| Compound | Symmetry | System | expt. | Method | Remark | Static relative permittivity |
|---|---|---|---|---|---|---|
| MgZn2O3 | I-4m2 | +1% biaxial strain in the (100) plane, other dimensions held | - | DFT-PBEsol | - | 9 |
| zircon-type ZrSiO4 | - | -4.5% uniaxial strain along [110], other dimensions held | unstrained ZrSiO4 (zircon, I41/amd): static permittivity = 12.5 | DFT (r2SCAN) | - | 12 |
| InAlP2 | P3m1 | - | - | DFT-PBEsol | - | 12 |
| LiS (dilithium disulfide) | P63/mmc | - | - | DFT-PBEsol | doubtful | 11 |